Crystal & System & Theory & Remark & Energy of reaction with all species adsorbed separately [eV] \\
\hline
CH3CH2OH(ads) → CH3CH2O(ads) + H(ads) on Ru(0001) with 1.3 nm⁻² of preadsorbed 1,5-cyclooctadiene & 1.59 nm² cell, cod: 1,5-cyclooctadiene & rev-vdW-DF2 & not checked against measurements & -0.71 \\